Calculated properties

compound & system & theory & remark & host-band free-carrier density normalised to the dopant density \\
\hline
hexagonal 2H-MoSe$_2$ (P63/mmc) with Se sites 2.08% occupied by C (6.7×10²⁰ dopants/cm³) & layered bulk, periodic dopants (q = 0), undoped r2SCAN+rVV10 cell, w/o SOC & LAK on r2SCAN+rVV10 geometries & not checked against measurements; one dopant per cell can't show mixed charge states & 0.00 \\
3C-SiC (space group F-43m) doped with 1.5×10²¹ cm⁻³ Tl occupying 3.12% of the C sites & neutral dopants in a periodic supercell, undoped r2SCAN lattice parameters, without SOC & HSE06 on r2SCAN geometries & not checked against measurements; one dopant per cell can't show mixed charge states & 0.00 \\
heavily doped InP (F-43m) with 1.56% substitution of P by N ([N] = 3.1×10²⁰ cm⁻³) & periodic doping, neutral charge state, lattice vectors held at pristine r2SCAN+rVV10 values, SOC off & r²SCAN & not checked against measurements & 0.00 \\
hexagonal GaN (P63mc) in which In substitutes for 1.39% of the Ga (dopant concentration 6.1×10²⁰ cm⁻³) & neutral dopants in a periodic supercell, undoped r2SCAN lattice parameters, without SOC & LAK on r2SCAN geometries & not checked against measurements & 0.00 \\
InP (F-43m) with B on 3.12% of the In sites (6.1×10²⁰ cm⁻³) & periodic array of neutral dopants, at the undoped r2SCAN+rVV10 lattice, no spin-orbit coupling & LAK on r2SCAN geometries & not checked against measurements & 0.00 \\
Cd-substituted 4H-SiC (P63mc, 2.78% of Si atoms replaced, dopant density 1.3×10²¹ cm⁻³) & neutral dopant in a periodic supercell, hexagonal site with 4 C neighbors, undoped r2SCAN lattice parameters, 3m site symmetry, without SOC & HSE06 on r2SCAN geometries & not checked against measurements; another form is close in energy, and other methods may prefer it; one dopant per cell can't show mixed charge states & 0.00 \\
2H-phase MoS$_2$ (P63/mmc) with 6.25% substitution of F for S (dopant density 2.3×10²¹ cm⁻³) & bulk layered material, dopants in the neutral charge state, periodically repeated, pristine-host r2SCAN+rVV10 cell, Cs (m) point symmetry at the dopant site, without SOC & HSE06 on r2SCAN+rVV10 geometries & not checked against measurements; another form is close in energy, and other methods may prefer it; one dopant per cell can't show mixed charge states & 0.00 \\
hexagonal 2H-MoS$_2$ (P63/mmc) with Mo sites 4.17% occupied by Sn (7.7×10²⁰ dopants/cm³) & 3D bulk layered phase, charge-neutral ordered dopants, undoped r2SCAN+rVV10 cell, mm2 dopant site, no spin-orbit & LAK on r2SCAN+rVV10 geometries & not checked against measurements; another form is close in energy, and other methods may prefer it; one dopant per cell can't show mixed charge states & 0.00 \\
Sn-doped InAlP$_2$ (P-4m2, 3.12% of Al sites substituted, 3.4×10²⁰ cm⁻³) & periodically doped ordered alloy, neutral impurities, r2SCAN cell parameters from before doping, excluding SOC & TASK on r2SCAN geometries & not checked against measurements; one dopant per cell can't show mixed charge states & 0.00 \\
Mo-doped MgZnO$_2$ (Pmc2₁), 12.5% Mo_Zn, 2.6×10²¹ cm⁻³ & ordered alloy, neutral dopant supercell, cell not relaxed after doping (undoped r2SCAN lattice), m site, no spin-orbit & HSE06 on r2SCAN geometries & not checked against measurements; the host is distorted throughout the cell; another form is close in energy, and other methods may prefer it; one dopant per cell can't show mixed charge states & 0.00 \\
Lu-substituted beta-Ga$_2$O$_3$ (C2/m, Ga-site fraction 1.67%, dopant concentration 6.3×10²⁰ cm⁻³) & periodic neutral impurity centers, 6 O in the first coordination shell, pristine r2SCAN lattice vectors, non-SOC calculation & r²SCAN & not checked against measurements & 0.00 \\
3C-SiC (space group F-43m) doped with 3.0×10²¹ cm⁻³ Zn occupying 6.25% of the C sites & neutral dopants in a periodic supercell, undoped r2SCAN lattice parameters, without SOC & r²SCAN & not checked against measurements; one dopant per cell can't show mixed charge states & 0.00 \\